HSE06@PBE gives Ta₃N₅ in Imm2, no. 44 a calculated smallest direct gap of 2.664 eV.
PBEsol gives gamma-Si₃N₄ ((001) in-plane biaxial strain of +1%) (remark: doubtful) an energy relative to the unstrained cell of 2.935 meV/atom.